DFT results

Q: What does PBEsol give for NbSb2Ta in #44?
A: The a-axis length is 3.686 Å, the b lattice parameter is 3.711 Å, the c is 12.09 Å, the density is 10.39 g/cm3, the average distance from each atom to its closest neighbor is 2.772 Å and the separation of the closest pair of atoms is 2.769 Å.

Q: What does PBEsol give for the (100) surface of TaNbTe8 in P422 (6.5 Å film)?
A: The average distance from each atom to its closest neighbor is 2.853 Å, the film thickness measured between the outermost atomic centers is 4.301 Å and the separation of the closest pair of atoms is 2.823 Å.